ErBr3 (R-3): calculated and measured properties

Formation energy. Calculations give -1.888 eV/atom with vdW-DF3-opt2 and -1.896 eV/atom with optB86b-vdW. In the lab it is -836 kJ/mol, or -2.17 eV/atom (formation enthalpy) and -838.9 kJ/mol, or -2.174 eV/atom (formation enthalpy, 298 K).

Density. Calculations give 5.08 g/cm³ with optB86b-vdW and 5.15 g/cm³ with vdW-DF3-opt2. Experiment gives 4.93 g/cm³ (FeCl3 type).